Simulation summary

1. Eu2FeH6 (space group Fm-3m): r²SCAN rigidity modulus 36 GPa, tensile modulus 90 GPa
2. Er4InSb5 (space group R-3m): r²SCAN calculated density 8.01 g/cm3, energy above the convex hull of competing phases 115 meV per atom, DOS at EF 0.25 per eV per atom
3. LuPdAu (space group I4mm): r²SCAN cell volume per atom 19.0 Å^3/atom
4. CsScS2 (space group I-42d): r2SCAN+rVV10 net spin moment 0.00 Bohr magnetons per atom
5. Sr2Ni(SeO3)3 (space group P-1): r2SCAN+U formation energy per atom -1.80 eV/atom
6. CaBeH4 (space group I4_1/a): r²SCAN cell volume per atom 9.3 Å^3/atom
7. NbO2F (space group P3121): r²SCAN bulk modulus 112 GPa; vs measured: NbO2F (Pm-3m): bulk modulus = 24.8 GPa
8. WF3 (space group R-3c): HSE computed minimum direct band gap 3.79 eV, calculated density 6.38 g/cm3
9. Ba2Be2HfO6 (space group Immm): r²SCAN high-frequency dielectric constant ε∞ (r2SCAN) 3.95
10. AgBaSF (space group P4/nmm): r²SCAN net spin moment 0.00 Bohr magnetons per atom
11. Ni2TeI (space group P4mm): r²SCAN cell volume per atom 23.8 Å^3/atom
12. K3Au(N3)2 (space group P-3m1), gap: HSE06, wavelength: 589, thickness: 500: r2SCAN+rVV10 with independent particles and HSE06's gap, where absorption reaches 1 per μm (remark: by direct transitions alone, 0.19 eV above the indirect gap) photon energy at α = 1 × 10⁴ cm⁻¹ 3.02 eV